anhydrous copper nitroprusside (C₅CuFeN₆O), (110) plane strained biaxially by +1.6%, remaining dimensions unchanged by hybrid DFT (HSE06) => net magnetic moment μ 0.07 μB/atom
CuHf₂InO₆ [R3, no. 146] by DFT (r2SCAN) => electron effective mass m* 0.48 m_e
Al₆MoO₁₂ [R3̄, no. 148] by hybrid DFT (HSE06) (remark: doubtful) => electron effective mass m* 6.12 m_e
NiS₆V₃ [R3̄, no. 148] by DFT (r2SCAN) => net magnetic moment μ 0.68 μB/atom
ordered Ti₂Sn₀.₅Si₀.₅C [P6̄m2, no. 187], uniaxial strain ε = -0.5% along [112̄0] by hybrid DFT (HSE06) => electronic density of states near the Fermi level (within about 0.2 eV) 0.309 states/eV per atom, E(ε) − E(0) 0.336 meV/atom, uniaxial stress (tension positive) -1.510 GPa
Cd₂Mg₃Se₆Zn [P3m1, no. 156] by MACE-MPA-0+D3(BJ) (machine-learned potential) => elastic constant C44 12.38 GPa, Poisson's ratio (Hill) 0.359, speed of sound (longitudinal, polycrystalline) 3.967 km s⁻¹, aggregate shear-wave velocity VS 1.859 km s⁻¹, Debye temperature from elastic constants 209.0 K
Fe₇Ge [Fm3̄m, no. 225] by DFT-PBEsol => volume 11.4 Å^3/atom
SiSe (silicon monoselenide) [Cmc2₁, no. 36] by vdW-DF => volume 27.1 Å^3/atom
O₉Si₄Sn [C2, no. 5], 4.5 GPa by r2SCAN+rVV10 => calculated smallest direct gap 3.617 eV
ordered Al₀.₂Sc₀.₈N [I4/m, no. 87] by hybrid DFT (HSE06) => calculated smallest direct gap 2.264 eV
Fe4PtPdNi2 [Cmmm] by PBEsol+DMFT => largest paramagnetic-state d-shell local moment at long times 2.381 Bohr magnetons, largest instantaneous d-shell magnetic moment 2.677 Bohr magnetons
O₁₁Sb₂SrTa₂ [Cm, no. 8] by hybrid DFT (HSE06) => calculated bandgap energy 3.74 eV